DFT results

According to r2SCAN meta-GGA, monoclinic EuLiMo2O8 (P2/c, monoclinic) has an O 2p orbital occupancy per atom of 4.8 and a barycentre of the filled part of the O 2p band referenced to the valence band edge E_v of -2.39 eV.
At the r2SCAN meta-GGA level, orthorhombic AgAu2Zn (Imm2, orthorhombic) shows a theoretical band gap of 0.00 eV.